Simulation summary

## wurtzite AlN [P63mc], Cr on Al's site, charge +2, spin 1/2, about Cs symmetry, nucleus: N with 1 Cr at 1.80 Å and 3 Al at 1.97 to 1.99 Å, 1.8 Å from the atom with the most spin, mean of 2 alike
DFT-HSE06 results
¹⁴N isotropic hyperfine coupling constant: -4.65 MHz
¹⁴N anisotropic hyperfine constant b (A∥ = a + 2b): 2.61 MHz
¹⁴N nuclear quadrupole coupling constant: -1.00 MHz
η_EFG: 0.67
atomic spin population (Voronoi partitioning): -0.024 electrons
net s-electron spin within the atom's projector augmented-wave sphere: -0.002 electrons

## h-BN [P63/mmc], N on B's site next to N on B's site, at the measured lattice, charge -1, spin 1/2, about C1 symmetry, nucleus: N with 3 N at 1.40 to 1.46 Å, part of the defect, 2.74 Å from the atom with the most spin
DD-PBE0 on HSE06 geometries results
remark: a lower, rearranged state exists
¹⁴N isotropic hyperfine coupling constant: 8.88 MHz
¹⁴N anisotropic hyperfine constant b (A∥ = a + 2b): 0.40 MHz
¹⁴N nuclear quadrupole coupling constant: -8.16 MHz
atomic spin population (Voronoi partitioning): 0.006 electrons

## gallium nitride, Mg–Mn complex (Mg_{Ga}–Mn_{Ga}), charge -1, spin 2, about Cs symmetry, nucleus: N with 1 Mn at 1.89 Å, 2 Ga at 1.92 Å and 1 Mg at 2.09 Å, 1.89 Å from the atom with the most spin
DD-PBE0 on HSE06 geometries results
¹⁴N isotropic hyperfine coupling constant: -1.01 MHz
¹⁴N anisotropic hyperfine constant b (A∥ = a + 2b): -1.92 MHz
¹⁴N nuclear quadrupole coupling constant: -1.57 MHz
atomic spin population (Voronoi partitioning): -0.052 electrons

## sinoite (disilicon dinitride oxide), P–P complex (P_{Si}–P_{Si}), charge +1, spin 1/2, about C1 symmetry, nucleus: N with 1 P at 1.67 Å and 2 Si at 1.75 to 1.76 Å, 1.67 Å from the atom with the most spin
DD-PBE0 on HSE06 geometries results
remark: this charge is never the stable one
¹⁴N isotropic hyperfine coupling constant: 26.0 MHz
¹⁴N anisotropic hyperfine constant b (A∥ = a + 2b): 4.49 MHz
¹⁴N nuclear quadrupole coupling constant: -2.89 MHz
atomic spin population (Voronoi partitioning): 0.082 electrons